Calculated properties

H2MnO2, free-standing 2D crystal, biaxial strain ε_∥ = +2%
functional: PW91
total magnetic moment per atom: 1.00 μ_B/atom

perovskite-type CdVO3
functional: LDA
remark: doubtful
ΔE relative to Cmcm: -78.67 meV atom⁻¹